Simulation summary

[rev-vdW-DF2] ordered Ge0.75Si0.25C [P-6m2, no. 187]: E_form = 0.69 eV per atom
[PET-OMat-S (machine-learned potential)] InPdRuCa [F-43m, no. 216]: bulk modulus B0 = 96 GPa